Simulation summary

Task: estimate the r²SCAN-D4//ωB97X-D3(BJ) result for PtCl₂(CO)₂ + In(CH₃)₃ → Pt(CH₃)Cl(CO)₂ + In(CH₃)₂Cl (gas-phase ligand exchange) (remark: not checked against measurements).
Answer: enthalpy of reaction at 298 K -99.2 kJ/mol

Task: estimate the ωB97M-V//ωB97X-D3(BJ) result for the gas-phase ligand exchange MoHF5 + AlH3 → MoH2F4 + AlH2F (remark: not checked against measurements; a species has a lower, rearranged form).
Answer: enthalpy of reaction at 298 K -141.5 kJ/mol, Gibbs free energy of reaction at 100 °C and 1 bar -148.2 kJ/mol, Gibbs free energy of reaction at 200 °C and 1 bar -150.0 kJ/mol, Gibbs free energy of reaction at 300 °C and 1 bar -151.9 kJ/mol and Gibbs free energy of reaction at 400 °C and 1 bar -153.8 kJ/mol

Task: estimate the CCSD(T)//ωB97X-D3(BJ) result for the gas-phase formation of Zr(CH<sub>3</sub>)Cl<sub>3</sub> and Ga(CH<sub>3</sub>)<sub>2</sub>Cl from ZrCl<sub>4</sub> and Ga(CH<sub>3</sub>)<sub>3</sub> via ligand exchange (remark: not checked against measurements).
Answer: enthalpy of reaction at 298 K 39.8 kJ/mol

Q: What does ωB97M-V//ωB97X-D3(BJ) give for the gas-phase formation of AlH<sub>2</sub>(C<sub>2</sub>H<sub>5</sub>) and BH<sub>2</sub>CH<sub>2</sub>CH<sub>3</sub> from AlH(C<sub>2</sub>H<sub>5</sub>)<sub>2</sub> and BH<sub>3</sub> via ligand exchange (remark: not checked against measurements)?
A: The enthalpy of reaction at 298 K is -21.5 kJ/mol, the Gibbs free energy of reaction at 100 °C and 1 bar is -32.6 kJ/mol, the Gibbs free energy of reaction at 200 °C and 1 bar is -36.2 kJ/mol, the Gibbs free energy of reaction at 300 °C and 1 bar is -39.8 kJ/mol and the Gibbs free energy of reaction at 400 °C and 1 bar is -43.5 kJ/mol.